Within MS0, Fe2As2N3Br3 (P1) is found to have a max. atomic spin moment ms of 3.490 Bohr magnetons.